r²SCAN+rVV10 gives the reaction O-H* + Hf(NEtMe)4 → O-Hf(NEtMe)3* + HNEtMe (first ligand exchange) on hydroxylated monoclinic ZrO2(001), with 7.5 bridging OH per nm² (1.07 nm² surface cell) (remark: this method missed its lab check on barriers) an effective activation barrier E_eff (maximum height of any state above any preceding state, desorption included) of 1.01 eV.